AM05 predicts that YInV2O8 (I-4, no. 82) has a mh* (harmonic average over directions) of 2.323 m₀. DFT-PBEsol predicts that CdZn4S3Te2 (R3m, no. 160) ((11-20) plane strained biaxially by +1.5%) (remark: doubtful: the gap is so narrow that the bands may be crossed or inverted) has a calculated E_gap of 0.14 eV. r2SCAN+SOC gives HfZnNiAl (P6_3mc, no. 186) a calculated E_gap of 0.00 eV. DFT-HSE06 gives LiZn2GaO4 (I-42m, no. 121) a me* of 0.32 m₀.